| Formula | Space group | Case | Functional | Remark | log₁₀ ceq (dissolved Br atoms per host atom, T = 100 °C) | log₁₀ ceq (dissolved Br atoms per host atom, T = 400 °C) | log₁₀ ceq (dissolved Br atoms per host atom, T = 800 °C) |
|---|---|---|---|---|---|---|---|
| OsAl | Pm3̄m | bromine interstitial, HBr/H₂ atmosphere at 1 bar per gas, in the absence of compound formation | PBEsol on rescaled r2SCAN geometries | not checked against measurements; the small cell strains the interstitial, raising its energy | -118.0 | -67.9 | -44.5 |
| titanium monosilicide (TiSi) | Pnma | bromine interstitial, Br kicks out one Si and occupies its site, Br₂ partial pressure of 1 bar, neglecting compound formation | r2SCAN+rVV10 on rescaled r2SCAN geometries | not checked against measurements; the lowest interstitial has a host atom off its site, which may take a high barrier to reach; in the undisturbed crystal it would dissolve less, bind to vacancies more strongly and perhaps move faster; the small cell strains the interstitial, raising its energy | -91.7 | -53.0 | -34.9 |